First-principles data

Compound  Space group  System  Method  Remark  Volume [Å³/atom]
MnCoGe  P63/mmc  -2.25% uniaxial strain along [11-20]  r2SCAN  doubtful  12.6
Y2CoWO6  No. 148  NSP calculation  PBEsol  -  11.1
Na6Si2O7  No. 13  +2% isotropic strain within the (001) plane  PET-MAD-S 1.6 (machine-learned potential)  -  13.0
Al2Te5  No. 15  -  rVV10  -  33.5